compound  space group  theory  min. optical phonon freq. at Γ (imag. as negative) [1/cm]
ZnO2  Pa-3, #205  DFT-r2SCAN  131.9